At the DFT (PBEsol) level, AgZn4 (space group I4/mmm) shows a volume of 15 Å^3/atom. According to DFT-LDA, Mg5Zn4Al4 (space group I4/m) has a mean density of states in a window of roughly ±0.4 eV centred on EF of 0.366 states/eV per atom. At the r2SCAN meta-GGA level, a (110) slab of Y5Te (space group P4/mmm) (slab thickness = 13.4 Å) shows an E_surf of 0.9 J m-2. At the r2SCAN+rVV10 level, a (11-20) slab of Rh4Co (space group R-3m) (slab thickness = 6.6 Å) (remark: doubtful: it includes the strain energy of another functional's geometry) shows an E_surf of 2.8 J m-2.